DFT results

tetragonal YScAu2Cd2 (P4mm), 2 + 2 superlattice by r2SCAN meta-GGA → calculated density 9.914 g cm⁻³, mean NN distance 2.979 Å, lattice parameter a 3.590 Å, c-axis length 19.56 Å, average distance from Sc to its 10 nearest neighbors 2.986 Å, average distance from Y to its 10 nearest neighbors 3.183 Å
tetragonal Mo6AlPt (P-4m2), 2 + 2 superlattice by r2SCAN meta-GGA → calculated density 10.77 g cm⁻³, mean NN distance 2.540 Å, lattice parameter a 4.971 Å, c-axis length 9.957 Å, average distance from Al to its 12 nearest neighbors 2.772 Å, average distance from Pt to its 12 nearest neighbors 2.789 Å
tetragonal ordered Sn0.125Ge0.125Si0.75 (I-4), 3 + 3 superlattice by HSE06 hybrid DFT → calculated density 3.410 g cm⁻³, mean NN distance 2.390 Å, lattice parameter a 5.600 Å, c-axis length 33.52 Å, average distance from Ge to its 4 nearest neighbors 2.430 Å, average distance from Sn to its 4 nearest neighbors 2.556 Å
monoclinic Pd3Pt3Cu4 (P2/c), 2 + 2 superlattice by r2SCAN meta-GGA → calculated density 13.93 g cm⁻³, mean NN distance 2.581 Å, lattice parameter a 10.97 Å, unit-cell parameter b 5.427 Å, c-axis length 4.688 Å, lattice parameter β (conventional cell) 98.26 °
orthorhombic W2Co5Ir5 (Pmmm), 1 + 1 superlattice by DFT (PBEsol) → calculated density 17.70 g cm⁻³, mean NN distance 2.579 Å, lattice parameter a 3.648 Å, unit-cell parameter b 3.757 Å, c-axis length 11.11 Å, average distance from Ir to its 12 nearest neighbors 2.625 Å
ZrNbMo2Ge2 (Pmn21) by r2SCAN meta-GGA → calculated density 8.593 g cm⁻³, mean NN distance 2.609 Å, lattice parameter a 3.506 Å, unit-cell parameter b 6.935 Å, c-axis length 8.287 Å, average distance from Ge to its 9 nearest neighbors 2.700 Å
trigonal Nb2C (P-3m1) by r2SCAN meta-GGA → calculated density 7.755 g cm⁻³, mean NN distance 2.198 Å, lattice parameter a 3.133 Å, c-axis length 4.983 Å, average distance from Nb to its 3 nearest neighbors 2.198 Å [observed: density = 7.85 g/cm³ (Mo2C type, x-ray), a = 3.122, c = 4.964 Å (Mo2C type)]
orthorhombic TiNbMoCu (Pmmm), 1 + 1 superlattice by r2SCAN meta-GGA → calculated density 8.057 g cm⁻³, mean NN distance 2.697 Å, lattice parameter a 3.230 Å, unit-cell parameter b 5.939 Å, c-axis length 6.452 Å, average distance from Ti to its 14 nearest neighbors 2.883 Å
tetragonal Sc6Ru4FeCo (P4/mmm), 1 + 1 superlattice by DFT (PBEsol) → calculated density 7.010 g cm⁻³, mean NN distance 2.714 Å, lattice parameter a 3.149 Å, c-axis length 18.85 Å, average distance from Co to its 8 nearest neighbors 2.701 Å, average distance from Fe to its 8 nearest neighbors 2.726 Å
cubic WCo4Cu (F-43m) by r2SCAN meta-GGA (remark: doubtful: a missing or small moment may come from starting with too little spin, or none) → calculated density 11.93 g cm⁻³, mean NN distance 2.403 Å, lattice parameter a 6.454 Å, average distance from W to its 16 nearest neighbors 2.707 Å
CaAsH (R3m) by r2SCAN meta-GGA → calculated density 3.353 g cm⁻³, mean NN distance 1.897 Å, lattice parameter a 4.521 Å, c-axis length 9.739 Å, average distance from Ca to its 3 nearest neighbors 2.613 Å
TaNi4Zn (F-43m) by DFT (PBEsol) → calculated density 11.20 g cm⁻³, mean NN distance 2.459 Å, lattice parameter a 6.584 Å, average distance from Ni to its 6 nearest neighbors 2.328 Å
tetragonal AgCu2I2Br2 (P-42m), 2 + 2 superlattice by r2SCAN meta-GGA → calculated density 5.189 g cm⁻³, mean NN distance 2.529 Å, lattice parameter a 5.813 Å, c-axis length 12.29 Å, average distance from I to its 3 nearest neighbors 2.645 Å, average distance from Br to its 3 nearest neighbors 2.511 Å
rock-salt MgSe by DFT (PBEsol) → calculated density 4.243 g cm⁻³, mean NN distance 2.724 Å, lattice parameter a 5.448 Å, average distance from Mg to its 6 nearest neighbors 2.724 Å [observed: density = 4.21 g/cm³ (rock salt), a = 5.46 Å (rock salt, 300 K, X-ray diffraction)]
SrS3 (Aea2) by HSE06 hybrid DFT → calculated density 2.998 g cm⁻³, mean NN distance 2.296 Å, lattice parameter a 6.997 Å, unit-cell parameter b 8.073 Å, c-axis length 7.211 Å, average distance from Sr to its 9 nearest neighbors 3.186 Å
tetragonal Sc2HfTl (P4/mmm) by r2SCAN meta-GGA → calculated density 8.510 g cm⁻³, mean NN distance 3.130 Å, lattice parameter a 3.327 Å, c-axis length 8.333 Å, average distance from Tl to its 12 nearest neighbors 3.187 Å